{"formula": "wurtzite ZnO doped with 25% Cd on the cation sites", "case": "single-domain, fully relaxed Zn36Cd12O48 supercell, one special quasi-random structure", "xc": "PBEsol", "remark": "not checked against measurements; the gap is narrow, which makes responses unsure", "e33 [C m⁻²]": 1.36, "e31 [C m⁻²]": -0.65, "e15 [C m⁻²]": -0.51, "effective piezoelectric stress coefficient e31,f of a clamped film [C m⁻²]": -1.44}
{"formula": "interstitial B solute at the Σ9 symmetric tilt grain boundary with boundary plane (221) and tilt axis [1-10] in the CsCl-type phase of NiAl", "case": "solute concentration per unit boundary area: 4.06 nm⁻²", "xc": "r2SCAN", "remark": "a lower structure may exist; the solute changed the boundary's structure", "minimum B–Ni separation [Å]": 1.94, "minimum B–Al separation [Å]": 2.17, "net atomic charge of the B solute from Bader analysis [e]": -1.12, "normal expansion relative to the clean grain boundary [Å]": 0.35}
{"formula": "amorphous SiO2 with 4.1 OH groups/nm²", "case": "surface O atom (bonded to H and Si, and to Al of the adsorbate; donating an H bond to O; 0.1 Å below the adsorbate-free surface's top heavy atom) beside intact adsorbed AlHMe2, coverage = 0.69/nm2", "xc": "r²SCAN ΔSCF on r²SCAN+rVV10 geometries", "remark": "its lab check passed, but had no case like this; one small patch, and a learned potential made the glass; the surface is metastable, as it has a lower form; at best metastable, as a reacted form is lower", "O 1s binding energy (referenced to the vacuum level of the adsorbate-free surface, calibrated to one measured line) [eV]": 538.89, "ΔBE(O 1s) vs. the substrate peak [eV]": 0.68, "O 1s CLS in the initial-state approximation, relative to the substrate peak [eV]": 0.49, "screening component of the substrate-referenced oxygen 1s binding-energy shift [eV]": 0.19}
{"formula": "cubic indium phosphide", "sg": "No. 216", "case": "Gd on the In site (Gd_In), charge-neutral", "xc": "PBEsol", "isotropic on-site force constant of Gd [eV/Å²]": 9.8}
{"formula": "N_O in W(110)/m-HfO2(010)/W(110) (O excess of 5.6 nm⁻²)", "case": "1.7 Å from the outermost atomic plane of the electrode at interface 1, coordinated by 2 Hf and 2 W, 9.4×10¹³ cm⁻²", "xc": "PBEsol", "remark": "one site in one model", "electron transfer to the electrode from the defect (QTAIM/Bader), number of electrons": -0.28, "atoms-in-molecules (AIM) net charge on the nitrogen atom [e]": -1.51}
{"formula": "free pair of neutral manganese and germanium atoms", "case": "in the lowest electronic state located", "xc": "scalar-relativistic r²SCAN", "HOMO eigenvalue at an interatomic distance of 1.2 Å [eV]": -3.92, "HOMO eigenvalue at an interatomic distance of 1.3 Å [eV]": -3.57, "HOMO eigenvalue at an interatomic distance of 1.4 Å [eV]": -3.88, "HOMO eigenvalue at an interatomic distance of 1.5 Å [eV]": -3.87, "HOMO eigenvalue at an interatomic distance of 1.6 Å [eV]": -4.18, "HOMO eigenvalue at an interatomic distance of 1.8 Å [eV]": -4.64}
{"formula": "amorphous HfO2 with 6.7 OH/nm²", "case": "reaction O-H* + Hf(NMe2)4 → O-Hf(NMe2)3* + HNMe2 (Hf(NMe2)4 = tetrakis(dimethylamido)hafnium) at a full inhibitor layer of (diethylamino)trimethylsilane (bound by SiMe3(NEt2) + H* → SiC3H9* + C4H11N; 2.5 per nm²), A = 1.19 nm² per cell", "xc": "optB88-vdW//r²SCAN+rVV10", "remark": "not checked against measurements; a surface atom is drawn up, over an unknown barrier; one patch of a glass that a learned potential made", "adsorbed-product state energy with respect to the isolated reactants [eV]": -0.86, "energy of the separated products relative to the separated reactants [eV]": -0.39}
{"formula": "BH* → B* + H* on Ru(0001)", "xc": "r²SCAN+rVV10//rev-vdW-DF2", "remark": "not checked against measurements", "reaction energy with each species adsorbed separately [eV]": -0.19}
{"formula": "P* on Ir(111)", "xc": "rev-vdW-DF2", "net Bader charge of the adsorbate [e]": 0.22, "work function change upon adsorption at one adsorbate per 1.03 nm² [eV]": -0.10, "wavenumber of the stiffest harmonic adsorbate mode [1/cm]": 372}
{"formula": "hydrogen-passivated Si(100)-2×1 surface with a single H on every dimer atom", "case": "N atom (in N2, which has no bond to the surface; bonded to N; one of 2 alike) of reacted N2O (split into N2 (with no bond to the surface) and O (on Si)), coverage = 0.85/nm2", "xc": "HSE06 ΔSCF on r²SCAN+rVV10 geometries", "remark": "not checked against measurements; other products may be lower; less sure, as electrons probably drifted into a level that the hole pulls down; a charge-transfer final state, so the main line may lie higher", "ΔBE(N 1s) vs. N bonded to N in N2O(g) [eV]": -2.26}
{"formula": "Al at the Σ11 (332) symmetric tilt boundary about [1-10] in fcc Cu", "case": "dopant on Cu site, 3.34 dopant atoms/nm²", "xc": "PBEsol + Landauer transport", "remark": "the same calculation in r2SCAN missed its lab check on pure metals' clean boundaries; may not be converged", "excess specific resistance relative to the clean boundary [fΩ m²]": 0.028, "RA product [fΩ m²]": 0.210, "average reflection probability R [%]": 19.1, "ballistic Landauer conductance per unit area [×10¹⁵ S/m²]": 0.9081}
{"formula": "CsCl-type RuAl(110) under a thin melt-quenched SiO2 layer deposited with about 4 extra O atoms per nm²", "case": "layer loading 43 atoms per square nanometre, mean of 2 model structures, 101 Å² cell in plane", "xc": "LAK + Boltzmann transport", "remark": "the same calculation in r2SCAN missed its lab check on pure metals; a learned potential made the layer", "complement of the specularity parameter, 1 - p (0 for specular scattering)": 0.728, "resistivity size-effect coefficient per surface, Δρ × t, thick-film limit, average over current directions [μΩ cm nm]": 7.97, "surface-scattering contribution to the resistivity–thickness product per surface, thick-film limit, current along [001] [μΩ cm nm]": 3.91, "surface-scattering contribution to the resistivity–thickness product per surface, thick-film limit, current along [1-10] [μΩ cm nm]": 12.04}
{"formula": "second intermediate in the aqueous cleavage of the Ge-O bond of Ge(OH)3-OGe(OH)3 (a cluster model of GeO2) by NH2OH (by its O)", "case": "3 further explicit waters, etchant at 1 mol/L, associative path; at this point: adduct", "xc": "B3LYP-D4/C-PCM", "distance between the central Ge and the leaving O [Å]": 2.072}
{"formula": "bare W(110)", "case": "reaction ZrCp(NMe2)3 → C11H22N3Zr* + H* (by C-H scission; ZrCp(NMe2)3 = (cyclopentadienyl)tris(dimethylamido)zirconium), 1.13 nm² cell", "xc": "optB88-vdW//r²SCAN+rVV10", "remark": "not checked against measurements", "adsorbed-product state energy with respect to the isolated reactants [eV]": -3.82}
{"formula": "β-silicon nitride", "case": "As on the N site (As_N), 6h N site, charge +2, As relaxed off the site, like an interstitial beside a vacancy, no free-carrier scattering, 1e20 defects/cm³, 300 K, relaxation-time approximation", "xc": "HSE06 (partly with r²SCAN force constants) + T-matrix and Boltzmann transport", "remark": "the same calculation in r2SCAN missed its lab check on dopants that give free carriers; the defect's scattering is probably a little low; this method makes the pure crystal's conductivity far too high", "phonon frequency at 50% thermal conductivity accumulation [THz]": 2.6, "phonon MFP at 50% thermal conductivity accumulation [nm]": 250}
{"formula": "glassy InGaZnO4", "case": "Zn atom (bonded to 4 O; 3.30 Å from the defect) at an O vacancy holding one H (charge +1; as H on metal; the missing O was bonded to 2 In, 1 Ga and 1 Zn; nearest metals Ga at 1.7 Å, In at 2.4 Å, Zn at 2.6 Å, In at 2.8 Å and Zn at 3.2 Å)", "xc": "r2SCAN", "remark": "not checked against measurements; a learned potential made the glass; without the cell's charged background, about 0.2 eV higher per unit of positive charge; with the core hole its sign may differ", "Zn 1s binding energy shift without final-state effects, relative to the Zn average in the defect-free film [eV]": -0.07, "Zn 1s binding energy shift in the initial-state approximation, relative to the same atom without the defect [eV]": 0.05}